Computed values

ordered Hf1.5Ti0.5AlC (space group #164), biaxial ε_∥ = -0.75%, (0001) plane; r2SCAN; lattice constant a: 3.191 Å; lattice constant c: 28.46 Å; density: 8.750 g/cm³; mean distance to the nearest neighbour: 2.391 Å; shortest distance from Ti to its first shell of neighbours: 2.146 Å; longest distance from Ti to its first shell of neighbours: 2.146 Å
Ru3WO8 (space group R-3), +0.8% biaxial strain in the (0001) plane; PBEsol; lattice constant a: 6.888 Å; lattice constant c: 8.461 Å; density: 8.813 g/cm³; mean distance to the nearest neighbour: 1.979 Å; shortest distance from W to its first shell of neighbours: 1.970 Å; longest distance from W to its first shell of neighbours: 1.970 Å
NbZr2Hf2N5 (space group #160), biaxial ε_∥ = -3%, (0001) plane; PBE; lattice constant a: 3.121 Å; lattice constant c: 40.32 Å; density: 10.29 g/cm³; mean distance to the nearest neighbour: 2.233 Å; shortest distance from N to its first shell of neighbours: 2.213 Å; longest distance from N to its first shell of neighbours: 2.289 Å
AlSc5N6 (space group #12), biaxial ε_∥ = +2%, (001) plane; PBE; lattice constant a: 14.03 Å; lattice constant b: 3.216 Å; lattice constant c: 6.251 Å; density: 4.066 g/cm³; mean distance to the nearest neighbour: 2.222 Å; shortest distance from N to its first shell of neighbours: 2.185 Å